Computed values

Li2ReCl6 (lithium rhenium chloride), neutral rhenium on the lithium site in a sheet, simulation box of 36 atoms; DFT (PBE); cell spin magnetic moment 12 μB; highest spin magnetic moment among all atomic sites 2.203 μB
ScAl7N8 in Cm, Hg substituting for Al (site 3 of 5), 7.14% Hg; DFT (PBE); cell spin magnetic moment 0.999 μB; highest spin magnetic moment among all atomic sites 0.181 μB
monoclinic HfSSe in P2/m, no. 10, neutral hafnium monovacancy (next to 2 S and 4 Se), simulation box of 24 atoms; PBE+D3(BJ) (remark: doubtful: the moment doesn't fit the electron count, so bands are partly filled on this k-mesh); cell spin magnetic moment 1.182 μB; highest spin magnetic moment among all atomic sites 0.119 μB
triclinic HfZrCl8 (hafnium zirconium chloride) in P1, no. 1, sulfur at the chlorine position (site 4 of 4), 1-in-24 replacement; DFT (PBEsol); cell spin magnetic moment 1 μB; highest spin magnetic moment among all atomic sites 0.820 μB
monoclinic Mn3NiF8 (manganese nickel fluoride) in P2/m, no. 10, neutral nickel on the manganese site (site 2 of 2), simulation box of 24 atoms; DFT (PBEsol) (remark: doubtful); cell spin magnetic moment 9 μB
tetragonal SrCaTi2O6 (strontium calcium titanium oxide) in I-42m, no. 121, neutral oxygen monovacancy (site 2 of 2), simulation box of 40 atoms; RPBE (remark: doubtful: the moment doesn't fit the electron count, so bands are partly filled on this k-mesh); cell spin magnetic moment 1.774 μB; highest spin magnetic moment among all atomic sites 0.298 μB
AlS in P63mc, Br substituting for S (site 1 of 4), 1 in 24; r2SCAN+D3(BJ) (remark: doubtful); cell spin magnetic moment 0.375 μB; highest spin magnetic moment among all atomic sites 0.015 μB
Ge5SiN8 in Pm, In substituting for Ge (site 3 of 5), 10% In; SCAN; cell spin magnetic moment 1 μB; highest spin magnetic moment among all atomic sites 0.438 μB
tetragonal YScInN3 (yttrium scandium indium nitride) in I4mm, no. 107, titanium at the scandium position, 1-in-5 replacement; DFT (PBEsol) (remark: doubtful); cell spin magnetic moment 0.146 μB; highest spin magnetic moment among all atomic sites 0.053 μB
monoclinic Ge5SnN8 in Pm, no. 6, neutral nitrogen monovacancy (site 4 of 8), simulation box of 28 atoms; DFT (PBE) (remark: doubtful); cell spin magnetic moment 0.138 μB; highest spin magnetic moment among all atomic sites 0.009 μB
Mg3CdF8 in P2/m, neutral F vacancy (site 3 of 4), 24-atom cell; r2SCAN meta-GGA (remark: doubtful); cell spin magnetic moment 0.124 μB; highest spin magnetic moment among all atomic sites 0.020 μB
tetragonal LaOI in P4/nmm, no. 129, neutral iodine monovacancy, simulation box of 24 atoms; DFT-LDA; cell spin magnetic moment 0.982 μB; highest spin magnetic moment among all atomic sites 0.220 μB
SnAsSe3, gallium at the tin position in a sheet, 1-in-6 replacement; DFT (PBEsol) (remark: doubtful); cell spin magnetic moment 0.496 μB; highest spin magnetic moment among all atomic sites 0.042 μB
tetragonal GeSi5N8 in I-4, no. 82, carbon at the nitrogen position (next to 1 Ge and 2 Si), 1-in-16 replacement; DFT (PBE); cell spin magnetic moment 1 μB; highest spin magnetic moment among all atomic sites 0.380 μB
β-Si3N4 in P63/m, no. 176, neutral nitrogen on the silicon site, simulation box of 28 atoms; DFT (PBE) (remark: doubtful); cell spin magnetic moment 0.498 μB; highest spin magnetic moment among all atomic sites 0.137 μB
tetragonal GeO2 in I41/amd, no. 141, nitrogen at the oxygen position, 1-in-20 replacement; DFT (PBEsol); cell spin magnetic moment 1 μB; highest spin magnetic moment among all atomic sites 0.608 μB